| crystal | symmetry | case | theory | remark | result |
|---|---|---|---|---|---|
| SnGe7 | P-43m | (211) surface | r2SCAN+rVV10 | - | surface energy 1.2 J m-2 |
| (103) Bi$_{2}$RhSr surface | Immm | - | r2SCAN+rVV10 | - | surface energy 0.6 J m-2 |
| (105) Sc$_{5}$Sb$_{4}$Se surface | Immm | - | r2SCAN+rVV10 | - | electron work function 4.0 eV |
| PbMg$_{8}$ | I4/mmm | - | DFT-r2SCAN | - | computed band gap 0.0 eV |
| (010) CaGe surface | Cmcm | - | DFT-r2SCAN | - | electron work function 2.0 eV |
| Zn$_{3}$SeS$_{2}$ | Cc | - | DFT-r2SCAN | - | donor level depth E$_{C}$ − E$_{D}$ (hydrogenic model) 31.6 meV; effective Bohr radius of a hydrogenic donor 25.5 angstrom; ε$_{static}$ (point-charge screening) 8.9 |
| CdMgS$_{2}$ | P$\bar{4}$m2 | - | DFT-r2SCAN | - | cell volume per atom 24 Å³/atom |
| (11$\bar{2}$0) InN surface | - | - | DFT-r2SCAN | - | surface energy 1.5 J m-2 |
| Pt$_{2}$As$_{2}$N | P$\bar{3}$m1 | - | DFT-r2SCAN | - | computed band gap 0.0 eV |
| Zn$_{2}$Pd$_{3}$Sc | Cmmm | - | DFT-r2SCAN | - | modulus of rigidity (G) 50 GPa; Young's modulus (Y) 133 GPa |
| thortveitite (Sc$_{2}$Si$_{2}$O$_{7}$) | C2/m | (110) surface | the study of adsorption in HSE06+D4 (starting from r2SCAN's structures) | - | OH adsorption energy (HSE06+D4) 1.96 eV |
| KHoO2 | R-3m | - | an optimally tuned hybrid (PBE-based) | 4f levels left out | computed E$_{g}$^dir − E$_{g}$ (optimally tuned hybrid) 0.07 eV; tuned short-range Hartree–Fock exchange fraction 26.9 %; Wannier spread Ω of the orbital used for tuning 1.27 Å² |
| (310) La$_{5}$Sb$_{4}$S surface | I4/m | - | r2SCAN+rVV10 | - | surface energy 0.7 J m-2 |
| Mn$_{3}$P$_{2}$O$_{8}$ | P2$_{1}$/c | - | r2SCAN+rVV10 | - | modulus of rigidity (G) 36 GPa; Young's modulus (Y) 95 GPa |
| Sn$_{3}$BaS$_{4}$ | Pm | - | HSE06+D3 | - | computed minimum direct energy gap 1.16 eV; mass density 5.16 g/cm³; energy above the convex hull of competing phases 42 meV/atom |
| HgNi$_{2}$Zr$_{2}$ | P4/mbm | - | DFT-r2SCAN | - | mass density 9.86 g/cm³; energy above the convex hull of competing phases -34 meV/atom; energy of cohesion 4.67 eV per atom; DOS(E$_{F}$) 0.80 per eV per atom |